Simulation summary

Q: What does DFT-r2SCAN give for Ti6Co5Pt (Immm)?
A: The elastic tensor component C44 is 88.9 GPa, the elastic tensor component C55 is 75.8 GPa and the elastic tensor component C66 is 88.7 GPa.

Q: What does DFT-r2SCAN give for Cu2ZnSnSe3S (P1)?
A: The elastic tensor component C11 is 89.8 GPa, the elastic tensor component C12 is 55.6 GPa, the elastic tensor component C13 is 55.6 GPa, the elastic tensor component C22 is 89.5 GPa, the elastic tensor component C23 is 55.7 GPa and the elastic tensor component C33 is 90.4 GPa.